First-principles data

amorphous In-Ga oxide (In:Ga = 2:1), In atom (bonded to 6 O; 3.39 Å from the defect) at an O vacancy (charge +2; the missing O was bonded to 3 In; nearest metals In at 2.2 Å, In at 2.3 Å, In at 2.5 Å, In at 3.4 Å and In at 3.4 Å) by r2SCAN (remark: such values missed their lab check, which had only other elements; a learned potential made the glass) → ¹¹⁵In nuclear quadrupole coupling constant (C_Q) 197 MHz, EFG asymmetry parameter η 0.84
a Ga dangling bond (backed by three N) near the interface of SiO2 on the polar faces of Al0.25Ga0.75N, 0.6 Å into the Al0.25Ga0.75N from interface 1, the metal face, (0001), of Al0.25Ga0.75N against SiO2, total charge 0, reaction: Ga-H + H′2 → Ga-H′ + HH′ by HSE06 (remark: one path at one site in one model; not checked against measurements) → initial-state energy E_IS referenced to the isolated neutral passivated dangling bond and H2(g) 0.04 eV, final-state energy E_FS measured from the neutral passivated site and gas-phase H2 at infinite separation 0.04 eV
the aqueous oxidation of the Si-Si bond of SiH(SiH3)2-SiH3 (a cluster model of silicon) by HO2⁻, 2 further explicit waters, etchant at 1 mol/L, multistep oxidation by r2SCAN-D4/SMD//B3LYP-D4 (remark: this method missed its lab check) → reactant-complex free energy at 25 °C, referenced to the free reactants 28.5 kJ/mol, free energy of the Si–O bond-forming transition state TS1 relative to the isolated reactants at 25 °C 34.5 kJ/mol, free energy of the intermediate before bond cleavage with respect to the isolated reactants at 25 °C 17.8 kJ/mol, free energy of the second transition state (Si–O bond forming, Si–Si and O–O bonds breaking, hydrogen transfer) with respect to the isolated reactants at 25 °C 18.6 kJ/mol, ΔG_PC relative to isolated reactants (T = 25 °C) -473.5 kJ/mol
amorphous In-Ga-Zn-O (In:Ga:Zn = 10:1:1), O atom (bonded to 3 In; 3.25 Å from the defect) at interstitial H (charge -1; as H on metal; nearest metals In at 1.8 Å, In at 2.6 Å, In at 2.9 Å, In at 3.0 Å and In at 3.1 Å) by r2SCAN (remark: not checked against measurements; a learned potential made the glass; the structure isn't a minimum in HSE06; usually not the lowest form at this charge; without the cell's charged background, about 0.2 eV higher per unit of positive charge; with the core hole its sign may differ) → O 1s BE shift (initial state only) vs. mean O BE of the defect-free film -0.33 eV, initial-state contribution to the O 1s binding energy shift, referenced to the same atom with no defect present -0.21 eV
reaction AlH(CH3)2* → Al(CH3)2* + H* on Al-terminated θ-CuAl2(001) precovered with 1.1 iPr-amd per nm², 1.83 nm² cell, iPr-amd: N,N'-diisopropylacetamidinate by r2SCAN+rVV10//rev-vdW-DF2 (remark: the same calculation in rev-vdW-DF2 missed its lab check on clean surfaces' barriers) → intrinsic activation energy of the surface step, from the adsorbed reactant 0.66 eV, reverse barrier referenced to the products adsorbed separately 0.23 eV, E_TS relative to the gas-phase reactant -1.09 eV
N/Cl anion-codoped Pca21 ZrO2, N on 1.56% and Cl on 1.56% of the anion sublattice, fully relaxed Zr32O62NCl supercell by r2SCAN+rVV10 → cell volume normalized per cation site 34.24 Å^3, average anion off-centring along the polar direction, relative to the fluorite sites 0.294 Å
amorphous In-Ga-Zn-O (In:Ga:Zn = 3:1:1), In atom (bonded to 6 O at 2.04 to 2.53 Å), non-defective cell, melt-quench realization 7 by HSE06 on r2SCAN geometries (remark: such values missed their lab check, which had only other elements; a learned potential made the glass) → ¹¹⁵In nuclear quadrupole coupling constant (C_Q) -360 MHz
the reaction AlH(CH3)2* → AlH(CH3)* + CH3* on Al/Ni-terminated NiAl(110) precovered with 2.4 acac per nm², 1.64 nm² cell, acac: acetylacetonate by r2SCAN+rVV10//rev-vdW-DF2 (remark: the same calculation in rev-vdW-DF2 missed its lab check on clean surfaces' barriers; the clean surface's cell may differ in width) → ΔE_TS relative to the clean surface (gas-phase reference for both) 0.20 eV
amorphous InGaZnO4 with a surface OH density of 6.9 nm⁻², band of the Mo-O stretch of O bonded to Ga and Mo (the higher in wavenumber of 2 such; one mode per cell) at the reacting site after the step O-MoO2Cl* + H2O → O-MoO2(OH)* + HCl (earlier: MoO2Cl2 binds at O-H and loses Cl as HCl), 1.2 nm² surface cell by PBEsol (remark: such values missed their lab check in r2SCAN+rVV10; one small patch, and a learned potential made the glass; the product may have lower forms) → harmonic vibrational frequency 903 1/cm
amorphous In-Zn oxide (In:Zn = 2:1), O atom (bonded to 3 In; 3.03 Å from the defect) at an O vacancy holding one H (charge +1; as H on metal; the missing O was bonded to 3 In and 1 Zn; nearest metals In at 2.1 Å, Zn at 2.4 Å, In at 2.6 Å, In at 2.7 Å and In at 3.0 Å) by r2SCAN (remark: such values missed their lab check; a learned potential made the glass; includes a lasting rearrangement of the glass) → ¹⁷O quadrupolar coupling constant C_Q 5.50 MHz, EFG asymmetry parameter η 0.16
surface step MoF6* + B* → MoF5* + BF* on an Mo(110) slab carrying 23.2 preadsorbed B atoms per nm², supercell area of 1.12 nm² by r2SCAN+rVV10//rev-vdW-DF2 (remark: the same calculation in rev-vdW-DF2 missed its lab check on clean surfaces' barriers; the path's real top is probably higher; only an estimate, as no saddle converged) → E_TS − E_IS, with the reactants adsorbed separately as the initial state 0.46 eV
a-HfO2 (6.7 OH/nm²), surface O atom (bonded to H and Hf, and to Al of the adsorbate; donating an H bond to O; level with the adsorbate-free surface's top heavy atom) beside reacted Al(NMe2)3 (turned into C6H19AlN3 (with H from the slab, on Hf and O)), adsorption density 0.84 nm⁻² by r2SCAN ΔSCF on r2SCAN+rVV10 geometries (remark: its lab check passed, but had no case like this; one small patch, and a learned potential made the glass; other products may be lower) → BE(O 1s) relative to E_vac of the surface prior to adsorption (single-line experimental calibration) 536.43 eV, O 1s binding energy shift relative to the substrate peak 2.09 eV, O 1s initial-state shift vs. the substrate line 0.92 eV, O 1s core-level shift from the substrate line (final-state part only) 1.17 eV
α-quartz silica in P3_221, #154, (B(Si)–Li(i)) defect complex, charge +1, spin 1/2, about C1 symmetry, nucleus: O with 2 Si at 1.60 to 1.63 Å, 2.51 Å from the atom with the most spin by DD-PBE0 on HSE06 geometries → ¹⁷O A_iso -6.55 MHz, anisotropic ¹⁷O hyperfine coupling constant b (A∥ = a + 2b) -9.44 MHz, nuclear quadrupole coupling constant of ¹⁷O -5.47 MHz, integrated spin magnetization in the atom's Voronoi volume 0.046 electrons
the reaction H2O* → OH* + H* on Ir(211) precovered with 1.6 (EtCp) per nm², 1.82 nm² cell by rev-vdW-DF2 (remark: this method missed its lab check on clean surfaces' barriers; any barrier to entering the layer is left out) → E_TS relative to the gas-phase reactant -0.13 eV
Si dangling bond (backed by three Si) with added CH3 near the interface of SiO2 on Si0.75Ge0.25(001) strained to Si, within Si0.75Ge0.25, 0.8 Å from interface no. 2 by r2SCAN (remark: one site in one model; the site was built around H, so may be tight; a lower structure may be missing; its depth differs with its charge; not checked against measurements) → binding energy with respect to a gas-phase CH3 radical, positive when bound, with charge q = 0 before and after 2.35 eV, CH3 binding energy (positive = bound), free-radical reference, Fermi level at the top of the Si0.75Ge0.25 valence band 2.35 eV, binding energy (positive if bound) relative to a free CH3 radical, Fermi level at mid-gap of Si0.75Ge0.25 2.35 eV, binding energy (positive if bound) relative to a free CH3 radical, Fermi level at the CBM of Si0.75Ge0.25 2.21 eV
Ca-Ti co-doped wurtzite AlN with 16.7% Ca and 16.7% Ti on the cation sites, -1% biaxially strained (0001) film, disorder represented by a single Al32Ca8Ti8N48 SQS, concerted polarization flip through the flat-layered hexagonal structure by r2SCAN (remark: the same calculation in r2SCAN+rVV10 missed its lab check; real films switch at far lower fields) → forward-switching intrinsic E_c, from the steepest gradient of the energy–polarization path 35.7 MV/cm, intrinsic coercive field from the maximum slope of the switching path, backward 34.5 MV/cm
wurtzite gallium nitride, (Li(Ga)–F(i)) defect complex, charge -2, spin 1/2, about Cs symmetry, nucleus: F with 1 Li at 1.76 Å, part of the defect, 2.18 Å from the atom with the most spin by r2SCAN on HSE06 geometries → integrated spin magnetization in the atom's Voronoi volume 0.088 electrons
ordered Mg0.5Zn0.5O in Pmc2_1, #26, Sc(Zn) defect, chemically ordered alloy by DD-RSH-CAM + a hydrogenic model with r2SCAN's band mass (remark: less sure for a partly filled d or f shell; the host's gap may be too wide; this method missed its lab check) → trap level E_t − E_v (+1/0) 5.65 eV, trap depth E_c − E_t (+1/0) 0.08 eV
acid hydrolysis of the Ti–O bond in the TiO2 cluster model Ti(OH)3-OTi(OH)3 by aqueous H3O⁺, reactants plus 4 explicit H2O, etchant conc. 1 M, hydrolysis route by ωB97M-V/C-PCM//B3LYP-D4 (remark: this method missed its lab check; the change with temperature is unreliable; the metal has fewer neighbors than in many solids, so may react far more easily than its film; the metal may hold too few waters; ωB97M-V's barriers on metals are below measured ones; forms with a further bridge, which can be much lower, were left out) → log10 of the reaction rate per bond in 1/s from the Eyring equation at 80 °C with 1 M etchant 3.8, log10 of the reaction rate per bond in 1/s from the Eyring equation at 160 °C with 1 M etchant 5.4
Ni3Si in Pm-3m, interstitial P, most stable site, P next to 6 Ni and 2 Si by r2SCAN (remark: rough, from a coarse k-mesh) → Ω_rel 20.6 Å^3
a Si vacancy with added H near the interface of pseudomorphic Si0.5Ge0.5 on Si(001), 3.4 Å into the Si from interface 1 by TASK (remark: one site in one model; one charge is only metastable; the same calculation in HSE06 missed its lab check) → ε(+1/0) − E_VBM, Si0.5Ge0.5 -0.37 eV, ε(-1/-2) − E_VBM, Si0.5Ge0.5 0.70 eV
gaseous InMe, name: methylindium by binary-encounter-Bethe (BEB) theory on G0W0 levels//ωB97X-D3(BJ) (remark: not checked against measurements) → electron-impact ionization rate constant (Maxwellian EEDF, T_e = 2 eV) 7.8e-16 m³/s, electron-impact ionization rate constant (Maxwellian EEDF, T_e = 3 eV) 4e-15 m³/s, electron-impact ionization rate constant (Maxwellian EEDF, T_e = 5 eV) 1.8e-14 m³/s, electron-impact ionization rate constant (Maxwellian EEDF, T_e = 10 eV) 7.3e-14 m³/s
dinickel silicide in Pnma, #62, freestanding 1.23 nm thick membrane with (100) surface orientation, made, 30 atomic planes thick, nickel outermost on each side, initially 0.63 Å from the nickel plane beneath, conduction along [010] at 300 K, decomposed by atomic-sphere weights by r2SCAN → relative contribution of atomic layer 1 from the top (nickel) to the ballistic conductance 7.5 %, relative contribution of atomic layer 2 from the top (nickel) to the ballistic conductance 5.0 %, relative contribution of atomic layer 3 from the top (silicon) to the ballistic conductance 0.9 %, relative contribution of atomic layer 4 from the top (silicon) to the ballistic conductance 1.0 %, relative contribution of atomic layer 5 from the top (nickel) to the ballistic conductance 4.1 %, relative contribution of atomic layer 6 from the top (nickel) to the ballistic conductance 4.4 %
Ge(100)-(2×1):H with one H bonded to each Ge of every dimer, band of the antisymmetric deformation of CH3 bonded to N (mixed with the antisymmetric deformation of CH3 bonded to C; 2 modes per cell) at the reacting site after the step Ge-H* + Hf(NEtMe)4 → Ge-NEtMe* + HfH(NEtMe)3, 1.3 nm² surface cell by PBEsol (remark: not checked against measurements; the product may have lower forms; rough, from few k-points) → infrared intensity per cell, sum of the two in-plane polarizations 63 km/mol
alpha-quartz GeO2 in P3121, vacancy of Ge next to interstitial H, charge -3, atom: Ge with 5 O at 1.78 to 1.92 Å and 1 Ge at 2.69 Å, 1.9 Å from the defect by PBEsol ΔSCF on r2SCAN geometries (remark: such values missed their lab check; an unsure alignment) → Ge 2p core-level shift (CLS) referenced to the ideal bulk crystal -2.03 eV
alpha-tellurium dioxide in P4_12_12, #92, Ba(Te) defect by DD-RSH-CAM (remark: the host's gap may be too wide) → trap level E_t − E_v (0/-2) 1.78 eV, trap depth E_c − E_t (0/-2) 3.19 eV
β-Si3N4(10-10) surface terminated with 4.5 NH2 and 4.5 NH per nm², band of the symmetric N-H stretch of weakly hydrogen-bonded NH2 bonded to Si (one mode per cell) at the reacting site after the step N-H* + HfCl4 → N-HfCl3* + HCl, 1.3 nm² surface cell by r2SCAN+rVV10 (remark: not checked against measurements; the product may have lower forms) → per-cell infrared absorption intensity for light polarized normal to the surface 2.5 km/mol
lone Al adatom on an octahedrally coordinated (1T) HfSe2 monolayer by transition-state theory on PBEsol with r2SCAN+rVV10's prefactor (remark: the same calculation in r2SCAN+rVV10 missed its lab check on barriers) → Γ_hop per path in the easiest direction at 25 °C 3.3e+08 s⁻¹, Γ_hop per path in the easiest direction at 100 °C 2.1e+09 s⁻¹, Γ_hop per path in the easiest direction at 250 °C 1.7e+10 s⁻¹, Γ_hop per path in the easiest direction at 400 °C 5.5e+10 s⁻¹
diamond cubic silicon in Fd-3m, #227, (N(Si)–Sn(Si)) defect complex, total magnetic moment 1 μB for q = 0 and 0 μB for q = -1 by HISS (remark: such values missed their lab check) → reorganisation energy λ for q = 0, starting at the q = -1 equilibrium geometry 0.29 eV, Huang–Rhys S of the final charge state 0 after a vertical transition at the geometry of charge state -1 15, effective mode energy in charge state 0, one-dimensional 0/-1 configuration coordinate 19 meV, reorganisation energy λ for q = -1, starting at the q = 0 equilibrium geometry 0.20 eV, Huang–Rhys S of the final charge state -1 after a vertical transition at the geometry of charge state 0 12, effective mode energy in charge state -1, one-dimensional 0/-1 configuration coordinate 17 meV
clean TiN(100) surface, ordered monolayer of the carboxylic acid C7H5F9O2 (R-COOH → RCOO* + ½ H2, R = 1H,1H,2H,2H-perfluorohexyl), Γ = 3.2 molecules nm⁻², 2/cell by rev-vdW-DF2 → no. of gauche bonds in tails 0 per cell, average number of molecule–surface bonds 2 per molecule, avg. bond length, adsorbate O to substrate Ti 2.08 Å
cubic Y2O3 in Ia-3, interstitial O, charge 0, C1 symmetry, atom: the defect's O, with 1 O and 3 Y as neighbours by r2SCAN → largest wavenumber from the one-atom partial Hessian (rest of the lattice frozen) 648 1/cm, single-atom vibrational frequency along the axis of intermediate stiffness with all other atoms frozen 543 1/cm, lowest principal Einstein frequency of the atom with the rest of the lattice held fixed 278 1/cm
c-indium oxide, (Si(In)–Zn(In)) defect complex, defect charge +1, S = 1/2, In positions (6 × O, d_avg = 2.19 Å) and (6 × O, d_avg = 2.19 Å), ~C1 point symmetry by r2SCAN on HSE06 geometries (remark: a lower, rearranged state exists) → total net spin on indium atoms -0.02 electrons, total net spin on oxygen atoms 1.03 electrons, total net spin on silicon atoms -0.01 electrons, total net spin on zinc atoms 0.00 electrons